First-principles data

HSE06 gives Co₃Pt₄Cu in P4/mmm a formation energy per atom of -0.43 eV/atom.